Simulation summary

PBE+U gives MgCu2ZnO4 (Pmmm, no. 47) (remark: doubtful: it includes the strain energy of another functional's geometry) an energy of mixing from Mg3ZnO4 and Cu3ZnO4 in the Pmmm structure of -32.15 meV/atom.